Simulation summary

* tetragonal Nb5Si3(110) on a cubic LiI(110) substrate: r2SCAN+rVV10 with HSE06 band edges (remark: this method failed a lab check: a barrier's change between two metals on one substrate) Schottky barrier Φ_n 1.49 eV, Schottky barrier Φ_p 3.47 eV
* hexagonal Nb3Te4(10-10) on a cubic CdF2(110) substrate: r2SCAN+rVV10 with HSE06 band edges (remark: this method failed a lab check: a barrier's change between two metals on one substrate) Schottky barrier Φ_n 0.188 eV, Schottky barrier Φ_p 5.04 eV
* Pd(111) bonded to ZrO2(−111) (baddeleyite structure): r2SCAN+rVV10 with HSE06 band edges Schottky barrier Φ_n 2.11 eV
* hexagonal Co(0001) on a cubic AlSb(111)A substrate, coincidence cell 3: r2SCAN+rVV10 with HSE06 band edges (remark: this method failed a lab check: a barrier's change between two metals on one substrate) Schottky barrier Φ_n 0.793 eV, Schottky barrier Φ_p 0.761 eV
* trigonal Ta2C(10-10) on an orthorhombic SrCaGe(100) substrate: r2SCAN+rVV10 with HSE06 band edges (remark: this method failed a lab check: a barrier's change between two metals on one substrate) Schottky barrier Φ_n 0.280 eV, Schottky barrier Φ_p 0.577 eV
* hexagonal Dy(0001) on a tetragonal YVO4(100) substrate: r2SCAN+rVV10 with HSE06 band edges (remark: this method failed a lab check: a barrier's change between two metals on one substrate; 4f levels left out) Schottky barrier Φ_n 0.270 eV, Schottky barrier Φ_p 4.18 eV
* tetragonal IrO2(110) on a cubic NaF(100) substrate: r2SCAN+rVV10 with HSE06 band edges (remark: this method failed a lab check: a barrier's change between two metals on one substrate) Schottky barrier Φ_n 3.55 eV, Schottky barrier Φ_p 5.29 eV
* TiAl–CdSe(000-1) interface: r2SCAN with HSE06 band edges (remark: this method failed a lab check: a barrier's change between two contacts on one III–V crystal; this method failed a lab check: a barrier's change between two nitrides or other such compounds on Si or Ge) Schottky barrier Φ_n 0.213 eV, Schottky barrier Φ_p 1.20 eV
* hexagonal NiSb(10-10) on a cubic SrO(100) substrate: r2SCAN+rVV10 with HSE06 band edges (remark: this method failed a lab check: a barrier's change between two metals on one substrate) Schottky barrier Φ_n 3.55 eV, Schottky barrier Φ_p 1.22 eV
* Pm-3m PrCd(110) on Fm-3m KF(100), fit 2: r2SCAN+rVV10 with HSE06 band edges (remark: this method failed a lab check: a barrier's change between two metals on one substrate; 4f levels left out) Schottky barrier Φ_n 0.981 eV, Schottky barrier Φ_p 7.42 eV
* hexagonal Pt2Ge(10-11) on a cubic CaO(100) substrate: r2SCAN+rVV10 with HSE06 band edges (remark: this method failed a lab check: a barrier's change between two metals on one substrate) Schottky barrier Φ_n 3.11 eV, Schottky barrier Φ_p 2.20 eV
* TiC on GaP(110): r2SCAN with HSE06 band edges (remark: this method failed a lab check: a barrier's change between two contacts on one III–V crystal; this method failed a lab check: a barrier's change between two nitrides or other such compounds on Si or Ge) Schottky barrier Φ_n 0.918 eV, Schottky barrier Φ_p 1.32 eV
* Bi–CdSe(10-10) interface: r2SCAN with HSE06 band edges (remark: this method failed a lab check: a barrier's change between two contacts on one III–V crystal; this method failed a lab check: a barrier's change between two nitrides or other such compounds on Si or Ge) Schottky barrier Φ_n 0.195 eV, Schottky barrier Φ_p 1.22 eV
* amorphous Al0.8Nd0.2O0.91N0.39 on GaN: r2SCAN with hybrid band edges (remark: a learned potential made the glass; this method failed a lab check: barrier for electrons; 4f levels left out) electron tunneling barrier 1.78 eV
* hexagonal Ti3Se4(10-10) on a cubic NaBr(110) substrate: r2SCAN+rVV10 with HSE06 band edges (remark: this method failed a lab check: a barrier's change between two metals on one substrate) Schottky barrier Φ_n 0.779 eV, Schottky barrier Φ_p 4.56 eV
* Cmcm Pd3Te2(010) on Fd-3m MgAl2O4(110): r2SCAN+rVV10 with HSE06 band edges (remark: this method failed a lab check: a barrier's change between two metals on one substrate) Schottky barrier Φ_n 3.56 eV, Schottky barrier Φ_p 3.71 eV
* Ba–Cd2SeTe(001) interface: r2SCAN with HSE06 band edges (remark: this method failed a lab check: a barrier's change between two contacts on one III–V crystal; this method failed a lab check: a barrier's change between two nitrides or other such compounds on Si or Ge) Schottky barrier Φ_n -0.229 eV, Schottky barrier Φ_p 1.33 eV
* cubic Au(111) on a cubic BaS(100) substrate, coincidence cell 2: r2SCAN+rVV10 with HSE06 band edges (remark: this method failed a lab check: a barrier's change between two metals on one substrate) Schottky barrier Φ_n 1.43 eV, Schottky barrier Φ_p 1.64 eV
* hexagonal LaGa2(0001) on an orthorhombic BaBr2(001) substrate: r2SCAN+rVV10 with HSE06 band edges (remark: this method failed a lab check: a barrier's change between two metals on one substrate) Schottky barrier Φ_n 0.299 eV, Schottky barrier Φ_p 4.89 eV
* tetragonal Hf3Te2(001) on a cubic NaCl(100) substrate: r2SCAN+rVV10 with HSE06 band edges (remark: this method failed a lab check: a barrier's change between two metals on one substrate) Schottky barrier Φ_n 3.19 eV, Schottky barrier Φ_p 3.49 eV
* P6/mmm NbAu2(11-20) on I4/mmm Ba2ZrO4(001): r2SCAN+rVV10 with HSE06 band edges (remark: this method failed a lab check: a barrier's change between two metals on one substrate) Schottky barrier Φ_n 0.772 eV, Schottky barrier Φ_p 3.84 eV
* cubic Al(111) on a GaSe(0001) [P-6m2] substrate: r2SCAN+rVV10 with HSE06 band edges (remark: this method failed a lab check: a barrier's change between two metals on one substrate) Schottky barrier Φ_n 0.530 eV, Schottky barrier Φ_p 1.25 eV [measured: Al on GaSe: Schottky barrier for holes = 1.05 eV (single crystal, p-type, cleaved surface, internal photoemission)]
* orthorhombic Mo2C(010) on a cubic BN(110) substrate: r2SCAN+rVV10 with HSE06 band edges (remark: this method failed a lab check: a barrier's change between two metals on one substrate) Schottky barrier Φ_n 3.26 eV, Schottky barrier Φ_p 2.53 eV
* hexagonal Pt2B(0001) on a cubic AlSb(111)B substrate: r2SCAN+rVV10 with HSE06 band edges (remark: this method failed a lab check: a barrier's change between two metals on one substrate) Schottky barrier Φ_n 0.995 eV, Schottky barrier Φ_p 0.559 eV